Task: estimate the ωB97X-D3(BJ) result for the product complex of the vapor-phase ligand redistribution TaF5 + Zn(C2H5)2 → Ta(C2H5)F4 + Zn(C2H5)F (multiplicity: singlet).
Answer: Zn-F internuclear distance for the bond formed in going from reactants to products 2.05 Å and MBO of the Zn–F bond that forms in the reaction 0.28